At the r²SCAN+rVV10 level, Cl₄Cu₂Zn (I4̄2m, no. 121) shows a formation energy from the elements of -0.94 eV atom⁻¹.
At the r²SCAN+rVV10 level, BaMgTe₂ (I4/mcm, no. 140) shows a formation energy from the elements of -1.52 eV atom⁻¹.